DFT results

1. Al3PAsSb (P3m1): LDA CBM effective mass 0.33 m₀
2. YSc$_3$InN$_5$ (Imm2): PBEsol CBM effective mass 0.29 m₀
3. MgGaAlO$_4$ (Imma), -1.6% uniaxial strain parallel to [100]: PBEsol CBM effective mass 0.33 m₀
4. wurtzite SiC, (10$\bar{1}$0) biaxial strain, ε = -1.2%: AM05 CBM effective mass 0.35 m₀; vs experiment: unstrained SiC (alpha, wurtzite, P63mc): electron mass 0.6 m_e (300 K)
5. Ge2N2O (Cmc21), +1% biaxial strain in the (001) plane, other dimensions held: PBEsol CBM effective mass 0.31 m₀
6. ordered AlP$_{0.5}$As$_{0.25}$Sb$_{0.25}$ (Pmm2), at 1.5 GPa: PBE CBM effective mass 0.28 m₀
7. ordered Mo$_{0.5}$W$_{0.5}$S$_{0.5}$Se$_{1.5}$ (P3m1), +1.5% uniaxial strain parallel to [0001]: LDA (remark: doubtful) CBM effective mass 0.58 m₀
8. Sc$_2$GeHfO$_7$ (Cm), (001) biaxial strain, ε = +1%: PBE CBM effective mass 1.66 m₀
9. Ca2ZrTiO6 (Fm-3m), on the lattice of Sr2ZrTiO6: PBE CBM effective mass 0.63 m₀
10. ScSn$_2$TaO$_6$ (Amm2): PBE CBM effective mass 0.39 m₀
11. Na$_6$AsPS$_4$Se$_4$ (P1), (001) biaxial strain, ε = +1%: PBEsol CBM effective mass 0.50 m₀
12. ordered W$_{0.5}$Mo$_{0.5}$Se$_2$ (P$\bar{6}$m2), under biaxial strain of +2% in the (0001) plane, other dimensions fixed: rev-vdW-DF2 CBM effective mass 0.75 m₀